Calculated properties

DFT-r2SCAN predicts that V-doped SiGe (F-43m, 6.25% of Si sites substituted, 1.5×10²¹ cm⁻³) (ordered alloy phase, periodic dopants in the neutral charge state, undoped r2SCAN lattice vectors, spin-orbit effects omitted) (remark: not checked against measurements) has a V d-band center (minority spin, in the conduction band) relative to the valence band maximum of 2.43 eV, a lower edge of the minority-spin V d resonance in the conduction band relative to the valence band maximum of 1.34 eV, a maximum energy of the minority-spin V d level within the conduction band above the VBM of 3.72 eV, an occupancy of the minority-spin V d level in the conduction band of 0.0 % and a percentage of the minority-spin V d level in the conduction band residing on the V atom of 42 %.